DFT results

Crystal  Space group  Theory  Remark  Magnetic moment per atom [Bohr magnetons per atom]
Y2Sc2ZrP3  No. 14  r²SCAN  the magnetic order is undecided  0.0
ZnBe3Mo4N8  No. 8  PBEsol  -  0.0